DFT results

compound	functional	remark	result
amorphous LaCaTi (atomic ratio La:Ca:Ti = 44:30:26)	DFT-r2SCAN	a learned potential made the glass; the alloy has partly unmixed	harmonic heat capacity (100 K) 0.233 J/(g K); harmonic heat capacity (150 K) 0.262 J/(g K); harmonic heat capacity (200 K) 0.274 J/(g K); harmonic heat capacity (250 K) 0.280 J/(g K); harmonic heat capacity (300 K) 0.283 J/(g K); harmonic heat capacity (400 K) 0.287 J/(g K)
amorphous Si53Ca47 oxynitride with 16% N	r2SCAN+rVV10	a learned potential made the glass	harmonic heat capacity (500 K) 0.899 J/(g K); harmonic heat capacity (600 K) 0.944 J/(g K)
amorphous Al–Si–O–N (40.1 at.% Al, 2.6 at.% Si, 41.3 at.% O and 16 at.% N)	r2SCAN+rVV10	a learned potential made the glass	harmonic heat capacity (100 K) 0.208 J/(g K); harmonic heat capacity (150 K) 0.379 J/(g K); harmonic heat capacity (200 K) 0.535 J/(g K); harmonic heat capacity (250 K) 0.666 J/(g K); harmonic heat capacity (300 K) 0.771 J/(g K); harmonic heat capacity (400 K) 0.917 J/(g K)
amorphous Al–Si–La–O (22.6 at.% Al, 8.4 at.% Si, 7.3 at.% La and 61.7 at.% O)	r2SCAN+rVV10	a learned potential made the glass	harmonic heat capacity (500 K) 0.732 J/(g K); harmonic heat capacity (600 K) 0.769 J/(g K)
amorphous C:H (78 at.% C and 22 at.% H, mass density 1.914 g cm⁻³)	r2SCAN+rVV10	a learned potential made the glass	harmonic heat capacity (500 K) 1.46 J/(g K); harmonic heat capacity (600 K) 1.66 J/(g K)
amorphous Si–Al–O–N (29 at.% Si, 11.3 at.% Al, 29.3 at.% O and 30.5 at.% N)	r2SCAN+rVV10	a learned potential made the glass	harmonic heat capacity (100 K) 0.197 J/(g K); harmonic heat capacity (150 K) 0.355 J/(g K); harmonic heat capacity (200 K) 0.497 J/(g K); harmonic heat capacity (250 K) 0.620 J/(g K); harmonic heat capacity (300 K) 0.722 J/(g K); harmonic heat capacity (400 K) 0.873 J/(g K)
amorphous Fe72Co17P11	DFT-r2SCAN	a learned potential made the glass; some cells are partly ordered	harmonic heat capacity (100 K) 0.243 J/(g K); harmonic heat capacity (150 K) 0.334 J/(g K); harmonic heat capacity (200 K) 0.381 J/(g K); harmonic heat capacity (250 K) 0.408 J/(g K); harmonic heat capacity (300 K) 0.424 J/(g K); harmonic heat capacity (400 K) 0.441 J/(g K)
amorphous Si–La–Al–O (24.3 at.% Si, 7.4 at.% La, 3.5 at.% Al and 64.9 at.% O)	r2SCAN+rVV10	a learned potential made the glass	harmonic heat capacity (100 K) 0.223 J/(g K); harmonic heat capacity (150 K) 0.334 J/(g K); harmonic heat capacity (200 K) 0.424 J/(g K); harmonic heat capacity (250 K) 0.498 J/(g K); harmonic heat capacity (300 K) 0.560 J/(g K); harmonic heat capacity (400 K) 0.651 J/(g K)